Calculated properties

Calculations on Y on Hf's site next to Y on Hf's site in monoclinic HfO2 (P21/c) (charge -1, spin 1/2, about C1 symmetry, nucleus: Hf with 7 O at 2.05 to 2.21 Å, 2.09 Å from the atom with the most spin) with DFT-HSE06 (remark: a lower, rearranged state exists) yield a net spin on the atom (in its Voronoi cell) of -0.017 electrons, a net s spin on the atom (in its PAW sphere) of -0.001 electrons, a net p spin on the atom (in its PAW sphere) of -0.001 electrons and a net d spin on the atom (in its PAW sphere) of -0.018 electrons. Calculations on an O atom (bonded to 3 In; 3.62 Å from the defect) at interstitial H (charge -1; as H on metal; nearest metals In at 1.9 Å, In at 2.0 Å, In at 2.9 Å, In at 3.3 Å and In at 3.4 Å) in amorphous In2O3 with HSE06 on r²SCAN geometries (remark: such values missed their lab check; a learned potential made the glass; the structure isn't a minimum in HSE06; usually not the lowest form at this charge) yield a quadrupole coupling C_Q of ¹⁷O of 5.56 MHz. With LAK on r²SCAN geometries, we obtain for an In atom (bonded to 5 O; 3.64 Å from the defect) at interstitial H (charge +1; as a hydroxyl; nearest metals Ga at 2.4 Å, Ga at 2.5 Å, In at 2.5 Å, Ga at 2.6 Å and In at 2.8 Å) in amorphous InGaO_x (In/Ga = 1/2) (remark: such values missed their lab check, which had only other elements; a learned potential made the glass) a quadrupole coupling C_Q of ¹¹⁵In of -97 MHz. Calculations on gaseous PtH(SH)Cl2(CO) with ωB97X-D3(BJ) (remark: a species has a lower, rearranged form) yield a dipole moment of 2.63 D.